Simulation summary

orthorhombic ZrPd₂Al (#71) by DFT (r2SCAN) => DOS near E_F (about ±0.4 eV) 0.550 states/eV per atom, highest Gamma-point phonon wavenumber of the calculated cell 280.7 1/cm
tetragonal Ir₂CuZn (#99) by vdW-DF-cx => DOS near E_F (about ±0.4 eV) 0.731 states/eV per atom
monoclinic LuWO₄ (#13) by DFT-PBEsol => DOS near E_F (about ±0.4 eV) 0.428 states/eV per atom
ZrIr2Co (C2/m) by MS-B86bl => DOS near E_F (about ±0.4 eV) 0.811 states/eV per atom
tetragonal MnCo₇ (#123) by DFT-PBEsol => DOS near E_F (about ±0.4 eV) 1.459 states/eV per atom, spin polarisation of the electronic states near the Fermi level -24.21 %, G_Hill 114.8 GPa, E_Hill 290.2 GPa, highest Gamma-point phonon wavenumber of the calculated cell 278.4 1/cm, maximum spin magnetic moment on a single atom 2.393 μ_B
hexagonal Ta₂NiAl₃ (#194) by DFT-PBEsol => DOS near E_F (about ±0.4 eV) 0.447 states/eV per atom, G_Hill 125.6 GPa, E_Hill 305.7 GPa, elastic constant C11 340.9 GPa, elastic constant C12 81.31 GPa, elastic constant C13 103.5 GPa
Hf4PbGeAs6 (I-42m) by DFT (LDA) => DOS near E_F (about ±0.4 eV) 0.383 states/eV per atom, energy relative to the composition-weighted average of Hf₂GeAs₃ and Hf₂PbAs₃ in their P4̄m2 forms 20.40 meV per atom
ScSi2 (P21/m) by MS-PBEl => DOS near E_F (about ±0.4 eV) 0.380 states/eV per atom
Nb2V3Zn (Amm2) by DFT-PBEsol => DOS near E_F (about ±0.4 eV) 1.164 states/eV per atom, G_Hill 36.14 GPa, E_Hill 101.4 GPa, highest Gamma-point phonon wavenumber of the calculated cell 279.0 1/cm, energy relative to the composition-weighted average of V₅Zn and Nb₅Zn in their Cmmm forms 47.44 meV per atom, Poisson's ratio (Voigt–Reuss–Hill average) 0.402
tetragonal HfGeSe₄ (#88), +2.4% uniaxial strain along [100], other dimensions held by DFT-PBEsol => DOS near E_F (about ±0.4 eV) 0.315 states/eV per atom, strain energy 4.892 meV per atom, longitudinal stress in uniaxial tension (+) or compression (−) 2.783 GPa
orthorhombic In₄GaBSb₆ (#21) by DFT (r2SCAN) => DOS near E_F (about ±0.4 eV) 0.058 states/eV per atom
tetragonal YZrCd₂ (#123) by DFT-PBEsol => DOS near E_F (about ±0.4 eV) 0.933 states/eV per atom, highest Gamma-point phonon wavenumber of the calculated cell 179.2 1/cm
orthorhombic LaTi₂PdRh (#42) by DFT (r2SCAN) => DOS near E_F (about ±0.4 eV) 0.854 states/eV per atom, highest Gamma-point phonon wavenumber of the calculated cell 301.7 1/cm, energy relative to the composition-weighted average of LaTi₂Rh₂ and LaTi₂Pd₂ in their I4/mmm forms -15.47 meV per atom
monoclinic GaAl₂N₂P (#8) by DFT (LDA) => DOS near E_F (about ±0.4 eV) 0.091 states/eV per atom
monoclinic PdB₂O₄ (#15), on the lattice of ZnB2O4 by DFT (r2SCAN) (remark: doubtful) => DOS near E_F (about ±0.4 eV) 0.286 states/eV per atom
Mo2N (Pmmn) by DFT (LDA) => DOS near E_F (about ±0.4 eV) 0.409 states/eV per atom
monoclinic Au₆In (#12) by DFT (r2SCAN) => DOS near E_F (about ±0.4 eV) 0.276 states/eV per atom, highest Gamma-point phonon wavenumber of the calculated cell 132.1 1/cm
YHfRuIr (I4/mmm) by hybrid DFT (HSE06) => DOS near E_F (about ±0.4 eV) 0.278 states/eV per atom, G_Hill 81.95 GPa, E_Hill 211.8 GPa, highest Gamma-point phonon wavenumber of the calculated cell 230.8 1/cm, energy relative to the composition-weighted average of YHfIr₂ and YHfRu₂ in their P4/mmm forms -47.02 meV per atom, Poisson's ratio (Voigt–Reuss–Hill average) 0.292
In2CuGa3O6 (C2/m), -3% biaxial strain in the (001) plane by DFT (LDA) => DOS near E_F (about ±0.4 eV) 0.219 states/eV per atom
rhombohedral Ge₃BiGaTe₆ (#160) by rVV10 => DOS near E_F (about ±0.4 eV) 0.359 states/eV per atom
orthorhombic ordered CoGa₀.₂₅Al₀.₇₅ (#47) by hybrid DFT (HSE06) => DOS near E_F (about ±0.4 eV) 0.265 states/eV per atom
cubic PtAg₃ (#221) by DFT (r2SCAN) => DOS near E_F (about ±0.4 eV) 0.275 states/eV per atom, highest Gamma-point phonon wavenumber of the calculated cell 186.4 1/cm
orthorhombic ordered Ta₁.₅Nb₀.₅Au₃ (#38) by DFT (LDA) => DOS near E_F (about ±0.4 eV) 0.687 states/eV per atom
orthorhombic BaPt₂Au₃ (#65) by WC => DOS near E_F (about ±0.4 eV) 0.361 states/eV per atom, highest Gamma-point phonon wavenumber of the calculated cell 189.7 1/cm, energy relative to the composition-weighted average of BaPt₅ and BaAu₅ in their P6/mmm forms -24.95 meV per atom